formula; space group; system; theory; remark; result
orthorhombic perovskite YGaO3; -; p-type transport; r²SCAN with spin–orbit coupling; -; "thermoelectric power at 600 K and a carrier density of 1e+18 cm⁻³ 854 μV/K; thermoelectric power at 600 K and a carrier density of 1e+19 cm⁻³ 655 μV/K; thermoelectric power at 600 K and a carrier density of 1e+20 cm⁻³ 458 μV/K; thermoelectric power at 600 K and a carrier density of 1e+21 cm⁻³ 266 μV/K"
calcium hydrogen difluoride; No. 70; negative charge carriers (e⁻); r²SCAN with spin–orbit coupling; -; "thermoelectric power at 600 K and a carrier density of 1e+18 cm⁻³ -513 μV/K; thermoelectric power at 600 K and a carrier density of 1e+19 cm⁻³ -317 μV/K; thermoelectric power at 600 K and a carrier density of 1e+20 cm⁻³ -138 μV/K"
AgGa2AsSe2; No. 119; negative charge carriers (e⁻); r²SCAN with spin–orbit coupling; The undoped crystal's own electrons and holes change the coefficient by 10 μV/K or more up to 10¹⁸ per cm³ at 600 K and up to 10¹⁸ at 900 K, and the second set's often at heavier doping and lower temperature too. Those values hang on the gap, and on giving electrons and holes the same relaxation time. r2SCAN usually makes a gap too narrow. HSE06 gives these bands a gap of 0.84 eV; "thermoelectric power at 600 K and a carrier density of 1e+18 cm⁻³ -243 μV/K; thermoelectric power at 600 K and a carrier density of 1e+19 cm⁻³ -112 μV/K"
zinc tantalate; No. 12; negative charge carriers (e⁻); r²SCAN with spin–orbit coupling; -; "thermoelectric power at 600 K and a carrier density of 1e+18 cm⁻³ -824 μV/K; thermoelectric power at 600 K and a carrier density of 1e+19 cm⁻³ -626 μV/K; thermoelectric power at 600 K and a carrier density of 1e+20 cm⁻³ -428 μV/K; thermoelectric power at 600 K and a carrier density of 1e+21 cm⁻³ -232 μV/K"